r2SCAN+SOC run on HfAuAg in P4/mmm, (110) surface, 5.0 Å film finished: density of states within about 0.2 eV of the Fermi energy = 0.515 states/eV per atom
rev-vdW-DF2 run on YNiAl3 in Pnma, (010) surface, 8.0 Å film finished: density of states within about 0.2 eV of the Fermi energy = 0.590 states/eV per atom
rev-vdW-DF2 run on Mo4TaSe10 in P1, #1, ultrathin sheet, number of layers: 1 finished: density of states within about 0.2 eV of the Fermi energy = 0.435 states/eV per atom
DFT (r2SCAN) run on Ba2YS3 in P-3m1 finished: density of states within about 0.2 eV of the Fermi energy = 0.300 states/eV per atom
optB88-vdW run on HfGe in Fm-3m, #225, (001) face, 5.4 Å slab finished: density of states within about 0.2 eV of the Fermi energy = 0.365 states/eV per atom
DFT (PBEsol) run on AuSrP in I-4m2, #119, (100) face, 6.4 Å slab finished: density of states within about 0.2 eV of the Fermi energy = 0.615 states/eV per atom
SCAN+rVV10 run on In3Rh2La3 in P-62m, #189 finished: density of states within about 0.2 eV of the Fermi energy = 0.678 states/eV per atom
r2SCAN+SOC run on Cu2AgPt in P4/mmm, #123, (110) face, 3.9 Å slab (remark: doubtful) finished: density of states within about 0.2 eV of the Fermi energy = 0.485 states/eV per atom
OFR2 run on In2PdIrMg4 in P-6m2, #187 finished: density of states within about 0.2 eV of the Fermi energy = 0.500 states/eV per atom
MS-B86bl run on Mg3Ga in R-3m, (0001) surface, 9.9 Å film (remark: doubtful: the k-mesh, or the interpolation on it, may be too coarse) finished: density of states within about 0.2 eV of the Fermi energy = 0.463 states/eV per atom
DFT (PBEsol) run on PdAuIn2, (110) film, about 12 Å thick, with Cu for the outermost In (remark: doubtful) finished: density of states within about 0.2 eV of the Fermi energy = 0.343 states/eV per atom
r2SCAN+SOC run on RhIr2 in P-3m1, #164, (0001) face, 6.6 Å slab finished: density of states within about 0.2 eV of the Fermi energy = 1.435 states/eV per atom
DFT (PBEsol) run on LaCaSi2 in Cmcm, #63, (001) face, 9.8 Å slab finished: density of states within about 0.2 eV of the Fermi energy = 0.555 states/eV per atom
DFT (PBEsol) run on AlAu2Ti in Fm-3m, #225, (110) face, 4.5 Å slab finished: density of states within about 0.2 eV of the Fermi energy = 0.989 states/eV per atom
hybrid DFT (HSE06) run on SnPd2Sc in P6_3/mmc, #194, (10-10) face, 7.7 Å slab finished: density of states within about 0.2 eV of the Fermi energy = 0.578 states/eV per atom
WC run on W4Nb3 in R-3m, #166, (0001) face, 12.9 Å slab finished: density of states within about 0.2 eV of the Fermi energy = 0.725 states/eV per atom
DFT (r2SCAN) run on NiNbB2 in Pnma, #62, (001) face, 8.1 Å slab finished: density of states within about 0.2 eV of the Fermi energy = 0.574 states/eV per atom
r2SCAN+D3(BJ)-ATM run on V5Ti in Cmmm, #65, (100) face, 10.8 Å slab finished: density of states within about 0.2 eV of the Fermi energy = 1.537 states/eV per atom
WC run on yttrium hypocarbide electride in R-3m, #166, (10-11) face, 12.2 Å slab finished: density of states within about 0.2 eV of the Fermi energy = 1.018 states/eV per atom
hybrid DFT (HSE06) run on Sc2AsSe, (11-20) film, about 10 Å thick ({110} on the underlying cubic axes) finished: density of states within about 0.2 eV of the Fermi energy = 0.367 states/eV per atom
hybrid DFT (HSE06) run on Ru2IrSi3 in P4/mmm, (110) surface, 4.2 Å film (remark: doubtful) finished: density of states within about 0.2 eV of the Fermi energy = 0.365 states/eV per atom
AM05 run on B19 AuTi in Pmma, #51, (100) face, 9.2 Å slab finished: density of states within about 0.2 eV of the Fermi energy = 1.340 states/eV per atom, spin polarization around the Fermi energy = 1.16 %, largest on-site spin moment = 1.077 Bohr magnetons
rev-vdW-DF2 run on SnIn2Rh2 in P4/mbm, #127, (100) face, 10.6 Å slab finished: density of states within about 0.2 eV of the Fermi energy = 0.614 states/eV per atom
HISS run on Fe3Ta2La in P4/mmm, #123, (110) face, 8.6 Å slab finished: density of states within about 0.2 eV of the Fermi energy = 0.435 states/eV per atom, spin polarization around the Fermi energy = -2.28 %, largest on-site spin moment = 2.778 Bohr magnetons